First-principles data

Within LDA, Ge4AsP3Se4 [P1] (remark: doubtful: it includes the strain energy of another functional's geometry) is found to have an energy of mixing from GeAsSe and GePSe in the C2/m structure of 3.162 meV/atom.